Calculated properties

According to optB88-vdW//rev-vdW-DF2, H/NiSi2(111) (adatom, Si-terminated surface, preadsorbed CH2CHCH2 at 5.2 nm⁻²) (simulation cell of 1.15 nm² in the surface plane) (remark: the same calculation in rev-vdW-DF2 missed its lab check on clean surfaces; the surface itself rearranges; the layer has a lower arrangement that the search missed; the search may have missed a lower arrangement of the layer) has a formation energy relative to H2(g) of -0.68 eV and a coverage-induced change in adsorption energy from the clean surface (positive if weaker) of -0.38 eV.

According to r2SCAN meta-GGA, an O atom (neighbours Ga at 1.83 Å (which has 4 O), Zn at 1.99 Å (4 O), In at 2.08 Å (3 O); 3.24 Å from the defect) at an O vacancy holding one H (charge 0; as H on metal; the missing O was bonded to 1 Ga and 2 Zn; nearest metals Ga at 1.9 Å, Zn at 2.0 Å, Zn at 2.3 Å, In at 2.8 Å and Zn at 3.5 Å) in amorphous In-Ga-Zn oxide (In:Ga:Zn = 1:1:4) (remark: a learned potential made the glass; it may ionize in a larger cell; this form is never the stable one in HSE06) has a s-projected atomic spin population (PAW sphere) of 0.008 electrons and a p-electron spin moment of the atom within its PAW sphere of 0.061 electrons.

According to r2SCAN+rVV10, the reaction O-V(NMe2)3* + H2O + H2O → O-V(NMe2)2(OH)* + HNMe2 + H2O (co-reactant's ligand exchange; following O-H* + V(NMe2)4 → O-V(NMe2)3* + HNMe2; the grafted V is bonded to one O of the surface) on α-cristobalite SiO2(101) with 4.9 single silanols per nm² (1.63 nm² cell) (remark: the reference surface isn't in its lowest form; the reference surface relaxed to a lower form) has a q_B(reacting V, TS) of 1.98 e and a q_B(reacting N, TS) of -1.17 e.

According to PBEsol on r2SCAN geometries, vacancy-mediated migration of Ag in HfC (space group Fm-3m) (substitutional on the Hf site, paired with V_Hf) (remark: not checked against measurements) has an impurity–vacancy binding energy (positive if attractive) of 3.56 eV.

According to r2SCAN meta-GGA, Ti on Al's site next to a vacancy of Al in zinc-blende AlAs (space group F-43m) (in the lowest form on its migration path) (remark: not checked against measurements) has a lowest principal value of the elastic dipole tensor for q = -2, E_F = E_VBM (positive = expansive) of -4.3 eV, an intermediate principal value of the force dipole tensor (elastic dipole, positive for dilation of the crystal) in the -2 charge state, E_F at the valence band top of -2.7 eV and a maximum principal elastic dipole, charge -2, E_F − E_VBM = 0 (positive for expansion) of -1.5 eV.

At the rev-vdW-DF2 level, the reaction Ru(EtCp)(dmpd)* → Ru(dmpd)* + (EtCp)* on Ru(0001) precovered with 7.5 NH per nm² (1.59 nm² cell, dmpd: 2,4-dimethylpentadienyl) (remark: this method missed its lab check on clean surfaces' barriers; the layer has a lower arrangement that the search missed; DFT didn't follow the whole path) shows an activation barrier relative to the adsorbed reactant of 1.73 eV and a transition-state level on the energy profile, with the gas-phase reactant as zero of 0.90 eV.

At the HSE06+D3(BJ) level, an S vacancy decorated with 2 H atoms in the interfacial region of amorphous SiO2 on monolayer MoS2 (interface 1, 1.5 Å deep in the monolayer MoS2) (remark: one site in one model) shows a total spin magnetic moment (q = -2) of 0.00 μB.

At the r2SCAN meta-GGA level, Ge3N4 (space group P63/m) (β-Si3N4 structure, (0001)[-12-10] shear, other stress components relaxed) (remark: not checked against measurements; the crystal gives way abruptly) shows a shear strain (engineering) at peak stress of 24.9 %.